DFT results

With PBEsol+DMFT, we obtain for SrMnP (#129) (at 1.5 GPa) a computed band gap of 0.00 eV.
Calculations on Sc3Ga2Al3P8 (#35) (+1.6% (001) biaxial strain, out-of-plane dimension fixed) with HSE06 yield a computed band gap of 1.71 eV.
With HSE06+D3, we obtain for C7Br5N (#7) a computed band gap of 3.88 eV.
Calculations on C5H5BO4 (#14) (under biaxial strain of -2.4% in the (001) plane) with evGW0@r²SCAN yield a computed smallest direct gap of 5.587 eV.
Calculations on CrCd3 (#221) with MACE-MPA-0 (machine-learned potential) (remark: not the ground state) yield an enthalpy of formation of 0.23 eV per atom.
Calculations on MoRuCoAl (#47) with PBEsol yield a net magnetic moment μ of 0.40 Bohr magnetons per atom.
With HSE06, we obtain for Pb4SnSe2Te3 (#166) (under biaxial strain of +1.5% in the (0001) plane) a computed smallest direct gap of 0.803 eV, a strain energy per atom of 2.965 meV per atom and an average in-plane normal stress (+ tensile, − compressive) of 1.000 GPa.
Calculations on HgInBr4 (#2) with HSE06+D3(BJ) yield a computed band gap of 3.25 eV.
With HSE06, we obtain for MnPt5Ga4 (P4/mmm) an electronic density of states near the Fermi level (within about 0.2 eV) of 0.245 states/eV per atom, a spin polarisation near the Fermi level of 5.67 % and a maximum site-projected spin moment of 4.372 μ_B.
With HSE03, we obtain for a sheet of ZrSiTe (+3% uniaxial strain along a shortest lattice vector, other dimensions held) a work function Φ of 5.22 eV.
Calculations on CF4 (#36) with MS2 yield a computed band gap of 9.91 eV.
With MS2, we obtain for Sr3WO6 (#12) (remark: doubtful: it includes the strain energy of another functional's geometry) an enthalpy of formation of -2.84 eV per atom.